Simulation summary

Compound, Space group, Case, Functional, Remark, Result
reaction Al(C2H5)(dmap)* → Al(dmap)* + C2H5* on Al-terminated Ni2Al3(10-11), -, dmap: 1-dimethylamino-2-propoxide, optB88-vdW//rev-vdW-DF2, the same calculation in rev-vdW-DF2 missed its lab check, activation barrier from the adsorbed reactant 0.83 eV
glassy Ga₂O₃, -, "O atom (bonded to 3 Ga at 1.84 to 2.00 Å) (the higher in coupling of 2 such), defect-free quenched configuration #8", r²SCAN, "such values missed their lab check; a learned potential made the glass; the sign means little, as η is near 1", quadrupole coupling C_Q of ¹⁷O 5.78 MHz; field-gradient asymmetry η 0.95
amorphous indium gallium oxide with an atomic In:Ga ratio of 1:2, -, "Ga atom (bonded to 4 O; 3.50 Å from the defect) at interstitial H (charge -1; as H on metal; nearest metals Ga at 1.5 Å, In at 2.7 Å, Ga at 2.8 Å, Ga at 3.5 Å and Ga at 3.6 Å)", LAK on r2SCAN geometries, such values missed their lab check; a learned potential made the glass; usually not the lowest form at this charge; includes a lasting rearrangement of the glass, quadrupole coupling C_Q of ⁷¹Ga -21.0 MHz
bare TiN (100) substrate, -, "B atom (bonded to 3 H, and to N and 2 Ti of the surface) of intact adsorbed BH3, adsorbate coverage of 0.86 per nm²", RPBE ΔSCF on r2SCAN+rVV10 geometries, "its lab check passed, but had no case like this", "core-level B 1s binding energy (from the Fermi level, calibrated to one measured line) 190.28 eV"
zinc-blende GaAs, F-43m, "C on As's site next to a vacancy of Ga, net spin 2 μB at charge -2 and 1 μB at charge -3", HISS, the pair isn't bound at some charges; such values missed their lab check, vertical emission energy if radiative (electron capture at charge -2) 0.47 eV; vertical photoionization energy (electron release from charge -3) 1.07 eV; vertical emission energy if radiative (hole capture at charge -3) 0.65 eV; vertical photoionization energy (hole release from charge -2) 1.25 eV
short-circuited W(110)/Pca2_1-Hf₀.₅Zr₀.₅O₂(001)/W(110) heterostructure, -, "8 cation planes thick, ordered alloy, bcc W strained to fit the film, single domain, polarization counted from cubic fluorite, with Ga in place of all the outermost cations and 1/2 O removed for each outermost cation at its top interface, polarized toward the top interface", r2SCAN+rVV10, not checked against measurements; an interface reacted, shift of the top interface's electron barrier from the stoichiometric interface's -0.17 eV
ferroelectric orthorhombic (Pca2_1) ZrO₂ (001) film sandwiched between short-circuited LaO-terminated LaNiO₃(001) electrodes, -, "8 metal-cation planes, cubic perovskite LaNiO₃ coherently strained to the film, abrupt and single-domain, polarization relative to the cubic fluorite phase", LDA on r2SCAN+rVV10 geometries, the same calculation in r2SCAN+rVV10 missed its lab check; the electrode is strained by up to 5.7%; an electrode reconstructed; includes any change in the interface's bonding, change in the electron barrier on polarization switching (pointing away from the electrode minus toward it) 0.36 eV
amorphous gallium zinc oxide with an atomic Ga:Zn ratio of 1:5, -, "O atom (bonded to 1 Ga and 2 Zn; 2.54 Å from the defect) at interstitial H (charge -1; as H on metal; nearest metals Zn at 1.6 Å, Zn at 1.7 Å, Zn at 2.8 Å, Zn at 3.1 Å and Zn at 3.2 Å)", r²SCAN, "not checked against measurements; a learned potential made the glass; usually not the lowest form at this charge; includes a lasting rearrangement of the glass; without the cell's charged background, about 0.2 eV higher per unit of positive charge; with the core hole its sign may differ", initial-state O 1s binding-energy shift (relative to its element's mean in the defect-free film) -0.25 eV; initial-state O 1s binding-energy shift (relative to the same atom without the defect) -0.07 eV
"silicon oxycarbide (amorphous, 9 at% C, 0 at% H, model formula Si₄₂C₁₀O₆₄)", -, "reaction Si-C + HBr → Si-Br + H-C of one molecule with one Si-C bond, single site chosen for low TS energy, bond length: 1.97 Å, attacked Si coordination: 2 O + 2 C, leaving C coordination: 4 Si, angles to the bond at that C: 84°, 104°, 129°", r2SCAN on r2SCAN+rVV10 geometries, "barely checked against measurements; the glass is a bond-switching model; probably about 0.2 eV too low, to judge by coupled cluster on molecules", transition-state energy (relative to the free gas and the empty glass) 1.43 eV; activation barrier (from the molecule's lowest state beside the bond) 1.38 eV
bilayer of GaSe-type Ga2SSe (Se-Ga-Ga-S from the bottom) on GaS midway between AbbA BccB and AbbA CaaC stacking, -, "stacking listed bottom to top, anions in uppercase, layers strained to a common in-plane lattice constant", rev-vdW-DF2, not checked against measurements; sensitive to the choice of valence shells, energy relative to AbbA BccB stacking 11.20 meV per unit cell; interlayer spacing between the facing atomic planes 3.300 Å
AlN, -, "carbon–calcium complex (CN–CaAl), most stable geometry for each charge state", DD-r2SCAN, the pair may not be bound; not checked against measurements, "relaxation volume (charge -2, Fermi level at the valence band top) 17.1 Å³; relaxation volume (charge -2, Fermi level at the conduction band bottom) 3.1 Å³; slope of the formation energy with tensile biaxial strain in the (001) plane (charge -2, Fermi level at the valence band top) -709 meV/%; slope of the formation energy with tensile strain under uniaxial stress along [100] (charge -2, Fermi level at the valence band top) -252 meV/%"
solid Ga(C13H30N3S)(Me)2 (C13H30N3S has SMILES CC(C)(C)N=S(C)(=NC(C)(C)C)[N-]C(C)(C)C), -, "hypothetical P21/c molecular crystal with the packing of its Al counterpart, primitive cell with Z = 8, disorder represented by an ordered model", rev-vdW-DF2, this method missed its lab check on differences between like compounds; this functional's sublimation energies depend on the pseudopotentials, static sublimation energy (no vibrations) 110.2 kJ/mol; sublimation enthalpy at 298 K (estimated as the static energy minus 2RT) 105.3 kJ/mol; energy to separate the crystal into unrelaxed molecules 114.7 kJ/mol; energy change of a free molecule on relaxing from its shape in the crystal -4.5 kJ/mol
polar orthorhombic (Pca21) Hf0.5Zr0.5O2 with Ba on 6.25% of the cation sites and Nb on 12.5% of the cation sites, -, "stress-free, one quasi-random Hf13Zr13Nb4Ba2O64 cell", r2SCAN+rVV10, -, mean static permittivity (at fixed strain) 26.6; static permittivity along the long axis a (at fixed strain) 23.5; static permittivity along b (at fixed strain) 28.9; static permittivity along the polar axis c (at fixed strain) 27.3
"hydroxylated α-cristobalite SiO₂(101) (single silanols, 4.9 OH/nm²)", -, "band of the O-H stretch of OH bonded to Hf (one mode per cell) at the reacting site after the step Hf-O-H* + Hf(NMe2)4 → Hf-O-Hf(NMe2)3* + HNMe2 (earlier: HfCl4 binds at O-H and loses Cl as HCl, then H2O replaces the grafted group's Cl with OH, releasing HCl (three times)), computational cell 1.6 nm² in area", rev-vdW-DF2, the product may have lower forms, mean length of the stretching bonds 0.968 Å
HfZrO₄, P1̄, "gold in an interstitial position (Auᵢ), ordered alloy", HSE06, this charge state isn't settled, "distance from the Au atom to its nearest neighbour, O (charge -2) 2.24 Å; distance from the Au atom to its nearest neighbour, O (charge -3) 2.29 Å"
unsupported (210) nanosheet comprising 8 cationic layers of antipolar Pbca-HfO₂, -, "planes indexed using lattice constants 10.0, 5.2, 5.0 Å, after adsorption of 3 H₂O on each face of the 73 Å² cell", r2SCAN+rVV10, not checked against measurements, mean bond length of O bound to 3 cations (at the surface) 2.09 Å; mean Bader charge of O bound to 3 cations (at the surface) -1.31 e; mean bond length of OH bound to 1 cation (at the surface) 1.98 Å; mean Bader charge of OH bound to 1 cation (at the surface) -0.67 e; mean bond length of OH bound to 2 cations (at the surface) 2.17 Å; mean Bader charge of OH bound to 2 cations (at the surface) -0.69 e
NiAl, Pm-3m, "F-O pair (F off-centre on a vacant Ni site and O off-centre on a vacant Ni site), CsCl type structure, 108-site supercell, 2.39 Å apart, on lattice sites 4.05 Å apart, sharing 2 host neighbours, F beside 2 Al, O beside 4 Al and 1 Ni", PBEsol on rescaled r2SCAN geometries, "not checked against measurements; may include binding to the vacancies beside the guests; the interaction reaches far, so further shells and periodic images may matter", binding energy (positive if they attract) 0.439 eV
a-InGaZnO (In:Ga:Zn = 3:1:2), -, "O atom (bonded to 2 In and 1 Ga; 3.99 Å from the defect) at interstitial H (charge -1; as a hydroxyl; nearest metals Ga at 2.3 Å, Zn at 2.6 Å, In at 2.7 Å, Ga at 2.8 Å and In at 2.8 Å)", r²SCAN, "not checked against measurements; a learned potential made the glass; it may ionize in a larger cell; metals trap two of the electrons, and in HSE06 such forms are almost never as stable as charge +1; without the cell's charged background, about 0.2 eV higher per unit of positive charge; with the core hole its sign may differ", initial-state O 1s binding-energy shift (relative to its element's mean in the defect-free film) -0.17 eV; initial-state O 1s binding-energy shift (relative to the same atom without the defect) -0.14 eV
hexagonal Ti₂AlC, P6₃/mmc, "chlorine in an interstitial position (Clᵢ), lowest-energy site, Cl coordinated by 2 Ti and 3 Al, relative to gas-phase Cl₂", RPBE on rescaled r2SCAN geometries, not checked against measurements, solution energy (without zero-point energy) 1.17 eV; solution energy (with zero-point energy from r2SCAN) 1.21 eV
α-Al₂O₃, R3̄c, "carbon–copper complex (C_O–Cuᵢ), charge +1, spin 1, about C1 symmetry, nucleus: O with 4 Al at 1.85 to 2.15 Å and 1 Cu at 1.98 Å, 2.88 Å from the atom with the most spin", HSE06, -, isotropic ¹⁷O hyperfine coupling a -19.0 MHz; axial ¹⁷O hyperfine coupling b (A∥ = a + 2b) -6.55 MHz; quadrupole coupling eQVzz/h of ¹⁷O 1.39 MHz; field-gradient asymmetry η 0.22; net spin on the atom (in its Voronoi cell) 0.067 electrons; net s spin on the atom (in its PAW sphere) 0.005 electrons
amorphous In-Ga-Zn oxide (In:Ga:Zn = 1:3:6), -, "Ga atom (neighbours O at 1.80, 1.82, 1.85 and 1.90 Å; nearest metal Zn at 3.13 Å; 6.89 Å from the defect) at an O vacancy holding one H (charge 0; as H on metal; the missing O was bonded to 4 Zn; nearest metals Zn at 1.8 Å, Zn at 2.2 Å, Zn at 2.8 Å, Zn at 2.9 Å and In at 3.4 Å)", LAK on r2SCAN geometries, a learned potential made the glass; it may ionize in a larger cell; this form is never the stable one in HSE06, net s spin on the atom (in its PAW sphere) 0.006 electrons; net p spin on the atom (in its PAW sphere) 0.007 electrons; net d spin on the atom (in its PAW sphere) 0.001 electrons
shorted MIM capacitor with a monoclinic (P21/c) HfO₂(001) dielectric and Ru(0001) electrodes, -, "8 cation planes thick, clamped to the polar phase's lattice, twofold axis a along the polar phase's long axis, hcp Ru strained to fit the film, abrupt single-domain model", PBEsol on r2SCAN+rVV10 geometries, not checked against measurements; the electrode is strained by up to 6.4%, out-of-plane electric field in the film (magnitude) 0.0 MV/cm
"SnSSe/SnSe₂ heterobilayer (SnSSe on top, ordered Se-Sn-S from the bottom) under interlayer sliding from AbC AbC to AbC BcA stacking", -, "stacking listed bottom to top, anions in uppercase, layers strained to a common in-plane lattice constant", optB86b-vdW, not checked against measurements, lattice constant 3.789 Å; change in the electrostatic potential step (vacuum above minus below) 1.3 mV; switchable 2D polarization (half the magnitude of the change in the vertical dipole per area) 0.006 pC/m
cleavage of the Mo–O bond by aqueous HF₂⁻ in the MoO₂(OH)-OMoO₂OH cluster model of MoO₃, -, "explicit solvation by 6 further H2O, 1 mol dm⁻³ etchant, mechanism in which the metal first coordinates the new ligand", PBE0-D3(BJ)/SMD//B3LYP-D4, "this method missed its lab check; includes the metal's uptake of water; the metal may hold too few waters; forms with a further bridge, which can be much lower, were left out", Gibbs energy of the product complex relative to the separated reactants (25 °C) -34.1 kJ/mol